Calculated properties

formula	symmetry	method	remark	ΔH_f [eV/atom]
PbSnGe2	Pmc21	HSE06	-	0.17
CuCdY2	P4/mmm	HSE06	-	-0.28
NiRuMo2	Cmmm	LDA	doubtful: it includes the strain energy of another functional's geometry	0.04
K3SeO4H	P-43m	LDA	-	-1.24
Pt5Mg	P4/mmm	r2SCAN	-	-0.30
BeCdSi2Bi4	I-4	PET-OMat-S (machine-learned potential)	-	0.32
BaMg2CdGa	I4mm	HSE06	-	-0.28
Ag3Rh3Mo2	Amm2	r2SCAN	-	0.31
InSc2YN4	I4/mmm	r2SCAN	-	-1.52
Ga5P2Sb3	I-4m2	PBEsol	-	-0.17
AlZr3C2N2	P3m1	PBEsol	-	-0.93
Cd3ZnO4	P-43m	PBEsol	-	-1.11
Cr2GaC (chromium gallium carbide)	R3m	PBEsol	-	-0.20
SnHf2S2Se4	P3m1	vdW-DF-cx	doubtful: it includes the strain energy of another functional's geometry	-1.18
Al4TaSc	F-43m	rev-vdW-DF2	doubtful: it includes the strain energy of another functional's geometry	-0.35
Ni2Pt2Al	C2/m	MACE-MPA-0 (machine-learned potential)	-	-0.47
Sn3CeO8	Pm-3m	r2SCAN	-	-2.02
Cu2SiTe3	Imm2	OFR2	doubtful: it includes the strain energy of another functional's geometry	-0.08
In2Ge2ScGaSe6	C2	revTPSS	doubtful: it includes the strain energy of another functional's geometry	-0.59
Bi2ZnTe	R3m	rev-vdW-DF2	-	-0.10
Ru2SrAs2	I4/mmm	PBEsol	-	-0.67
Mg2SiS4	I-42m	PBEsol	-	-1.11
Mg3Zn3GeSe8	C2/m	r2SCAN	-	-0.81
ZnAu2Al3	P4/mmm	r2SCAN	-	-0.16
Pd3AuSn2	P-3m1	MS0	-	-0.47
ordered CsAgCdTe1.5Se0.5	C2	r2SCAN-L	-	-0.73
ZnRu3	P4/mmm	MACE-MPA-0 (machine-learned potential)	-	0.09
WVHf	P3m1	MACE-MPA-0 (machine-learned potential)	-	0.12
In2Zn	I4/mcm	vdW-DF-cx	-	0.04
ordered Mg0.5Cd0.25Zn0.25S	P-4m2	TM	-	-1.07
cubic TaBiBa2O6	Fm-3m	HSE06	-	-2.56
CuAgAuPd	I-4m2	PBEsol	-	-0.07